Calculated properties

LDA predicts that the (010) monoclinic CsInTe3 surface in #14 (19.9 Å thick film) (remark: doubtful: it includes the strain energy of another functional's geometry) has a surface formation energy of 0.2 J m⁻².